Simulation summary

With HSE06 + SOC, we obtain for YZnGe [#194] a Seebeck coefficient S of the undoped material at 300 K of -8 μV K⁻¹.
Calculations on LaY2In3Te6 [#12] with r2SCAN + SOC (remark: The undoped crystal's own electrons and holes change the coefficient by 10 μV/K or more up to 10¹⁸ per cm³ at 300 K, up to 10¹⁹ at 600 K and up to 10¹⁹ at 900 K, and the second set's often at heavier doping and lower temperature too. Those values hang on the gap, and on giving electrons and holes the same relaxation time. r2SCAN usually makes a gap too narrow. HSE06 gives these bands a gap of 0.28 eV) yield a S (undoped, highest-σ direction, 300 K) of 6 μV K⁻¹, a S (undoped, highest-σ direction, 600 K) of -10 μV K⁻¹, a S (undoped, highest-σ direction, 900 K) of -7 μV K⁻¹ and a thermopower S at 900 K (undoped, direction of second-highest electrical conductivity) of -2 μV K⁻¹.
With r2SCAN + SOC, we obtain for BiCuO3 [Pnma] (remark: The undoped crystal's own electrons and holes change the coefficient by 10 μV/K or more up to 10¹⁸ per cm³ at 600 K and up to 10²⁰ at 900 K, and the second set's often at heavier doping and lower temperature too. Those values, of which some even have their sign reversed, hang on the gap, and on giving electrons and holes the same relaxation time. r2SCAN usually makes a gap too narrow) an intrinsic Seebeck coefficient along the b axis at 900 K of 18 μV K⁻¹.
Calculations on ZrSiTe [#129] with r2SCAN + SOC (remark: The undoped crystal's own electrons and holes change the coefficient by 10 μV/K or more up to 10²¹ per cm³ at 300 K, up to 10²¹ at 600 K and up to 10²¹ at 900 K, and the second set's often at heavier doping and lower temperature too. Those values, of which some even have their sign reversed, hang on the overlap, and on giving electrons and holes the same relaxation time. r2SCAN can close a real gap. HSE06 gives these bands no gap) yield a thermopower S (undoped, a direction, 300 K) of -3 μV K⁻¹ and a thermopower S (undoped, a direction, 900 K) of -6 μV K⁻¹.
With HSE06 + SOC, we obtain for D024 HfPd3 a Seebeck tensor component Scc at 600 K without doping of -7 μV K⁻¹.
Calculations on open-framework Si (Si24) with r2SCAN + SOC (remark: The undoped crystal's own electrons and holes change the coefficient by 10 μV/K or more up to 10¹⁹ per cm³ at 900 K, and the second set's often at heavier doping and lower temperature too. Those values hang on the gap, and on giving electrons and holes the same relaxation time. r2SCAN usually makes a gap too narrow. HSE06 gives these bands a gap of 1.03 eV) yield a Seebeck tensor component Scc at 600 K without doping of 9 μV K⁻¹ and a Seebeck tensor component Scc at 900 K without doping of -67 μV K⁻¹.
Calculations on BaMgAsF [P4/nmm] with r2SCAN + SOC yield a Seebeck coefficient S of the undoped material at 900 K of -444 μV K⁻¹.
Calculations on ZnTe [#181] with HSE06 + SOC yield a Seebeck coefficient S of the undoped material at 600 K of -342 μV K⁻¹.
With r2SCAN + SOC, we obtain for Sr2CuZn2P3 [#194] (remark: The undoped crystal's own electrons and holes change the coefficient by 10 μV/K or more up to 10¹⁹ per cm³ at 600 K and up to 10²⁰ at 900 K, and the second set's often at heavier doping and lower temperature too. Those values hang on the gap, and on giving electrons and holes the same relaxation time. r2SCAN usually makes a gap too narrow. HSE06 gives these bands a gap of 0.81 eV) a Seebeck tensor component Scc at 300 K without doping of -694 μV K⁻¹ and a Seebeck tensor component Scc at 600 K without doping of -468 μV K⁻¹.
With HSE06 + SOC, we obtain for Ca3Pb [Pm-3m] a Seebeck coefficient S of the undoped material at 300 K of -18 μV K⁻¹, a Seebeck coefficient S of the undoped material at 600 K of -39 μV K⁻¹ and a Seebeck coefficient S of the undoped material at 900 K of -56 μV K⁻¹.
Calculations on Sr5Ca3Si4 [Pm] with HSE06 + SOC yield a thermopower S at 900 K (undoped, direction of second-highest electrical conductivity) of 26 μV K⁻¹.
Calculations on Sn3S4 [#12] with r2SCAN + SOC (remark: The undoped crystal's own electrons and holes change the coefficient by 10 μV/K or more up to 10¹⁸ per cm³ at 600 K and up to 10¹⁹ at 900 K, and the second set's often at heavier doping and lower temperature too. Those values, of which some even have their sign reversed, hang on the gap, and on giving electrons and holes the same relaxation time. r2SCAN usually makes a gap too narrow. HSE06 gives these bands a gap of 0.73 eV) yield a thermoelectric power of the undoped crystal along its least conducting principal axis at 300 K of -68 μV K⁻¹.